Simulation summary

* cubic diamond (C), O-vacancy complex, 0 charge state, spin-1, near-C_3v symmetry: r²SCAN on HSE06 geometries (remark: such values missed their lab check; not corrected for spin contamination) spin-spin dipolar zero-field splitting parameter D 3396 MHz, absolute value of the rhombic ZFS parameter E (spin-spin part) 0.00 MHz
* 4H-SiC (space group P63mc), Mg on Si's site next to interstitial H, 4H polytype, charge +1, spin 1, on the quasi-cubic site of Si, about Cs symmetry: HSE06 (remark: such values missed their lab check; not corrected for spin contamination) spin-spin dipolar zero-field splitting parameter D 1512 MHz, absolute value of the rhombic ZFS parameter E (spin-spin part) 157 MHz